As4BeCdSi2 [I-4, no. 82] was studied in DFT (r2SCAN), where its bulk modulus B equals 75 GPa.
CaHf2S6Sn [C2/m, no. 12] was studied in r2SCAN+rVV10, where its bulk modulus B equals 45 GPa.
RaSe4Zn3 [P3121, no. 152] was studied in r2SCAN+rVV10, where its bulk modulus B equals 49 GPa.
Within DFT (r2SCAN), GaTaTe2 [P-6m2] is found to have a bulk modulus B of 45 GPa.